First-principles data

Q: What does DFT (LDA) give for Bi2 S3 Sb1 [P-3m1] (at 1.5 GPa)?
A: The calculated bandgap energy is 0.0 eV.

Q: What does DFT-PBEsol give for Au1 Sb1 Sn2 Te5 [P3m1]?
A: The V/N is 29 A^3/atom.

Task: estimate the PBE+D3(BJ) result for CuZn2GaS4 [I-42m] (+2% uniaxial strain along [001], other dimensions held).
Answer: calculated bandgap energy 1.3 eV

Task: estimate the DFT (r2SCAN) result for vanadium hafnium tantalum carbide (V2HfTa2C5) [Immm] (+1.6% biaxial strain in the (010) plane, other dimensions held).
Answer: calculated bandgap energy 0.0 eV

Task: estimate the DFT-PBEsol result for the Ru-Pt compound Ru7Pt3 [Amm2] (+2.4% uniaxial strain along [001], other dimensions held).
Answer: mean nearest-neighbour (NN) spacing 2.667 Å, shortest center-to-vertex distance in the Pt coordination polyhedron 2.662 Å and distance from platinum to the furthest atom in its first coordination sphere 2.860 Å

Q: What does DFT-PBE give for copper scandium tungsten oxide (CuScW2O8) [P2]?
A: The V/N is 12 A^3/atom.

Task: estimate the DFT-PBE result for lead zirconium titanium oxide (Pb3ZrTi2O9) [P4mm].
Answer: lowest q = 0 optical phonon frequency ν_opt (minus sign if imaginary) 28.34 cm-1

Q: What does DFT-PBE give for AsSe [Fm-3m] (remark: doubtful)?
A: The DOS near E_F (about ±0.2 eV) is 0.642 states/eV per atom and the Fermi velocity averaged over the Fermi surface is 12.74 10⁵ m/s.

Task: estimate the DFT (r2SCAN) result for the W-Al compound WAl [P4/mmm] (on the lattice of TiAl).
Answer: elastic constant C44 91.45 GPa

Task: estimate the DFT (LDA) result for magnesium zinc oxide (MgZnO2) [R3m] (-1.2% biaxial strain in the (0001) plane).
Answer: V/N 11 A^3/atom

Q: What does DFT-PBE give for the Pt-Cu compound PtCu2 [I4/mmm]?
A: The cell parameter a is 2.812 Å, the unit-cell parameter c is 10.03 Å, the crystallographic density D_x is 13.49 g/cc and the mean nearest-neighbour (NN) spacing is 2.557 Å.

Task: estimate the hybrid DFT (HSE06) result for tin tungsten oxide (SnWO5) [Cm].
Answer: calculated direct gap E_g,dir 3.673 eV

Q: What does DFT-PBE give for cesium lithium tantalum oxide (CsLiTa2O6) [R3m]?
A: The crystallographic density D_x is 7.192 g/cc, the mean nearest-neighbour (NN) spacing is 2.023 Å, the cell parameter a is 5.750 Å, the unit-cell parameter c is 14.46 Å and the Cs-site bond length averaged over the 12 nearest neighbours is 2.905 Å.

Q: What does SCAN give for Ag1 Ba1 Cu1 O5 Y1 [P4mm]?
A: The total magnetic moment per atom is 0.1 μ_B/atom.

Q: What does DFT-PBE give for InGa3O6 [Cm] (+3% biaxial strain in the (001) plane)?
A: The V/N is 12 A^3/atom.

Q: What does HSE06@PBE give for Hf1 O4 Si1 [I41md] (at 20 GPa)?
A: The calculated direct gap E_g,dir is 5.429 eV.